amorphous InGaZnO4 of low density (5.24 g/cm³), O atom (bonded to 2 Ga and 1 Zn at 1.82 to 1.94 Å), defect-free, quenched sample 7 by HSE06 on r2SCAN geometries (remark: such values missed their lab check; a learned potential made the glass) → nuclear quadrupole coupling constant C_Q of ¹⁷O 5.39 MHz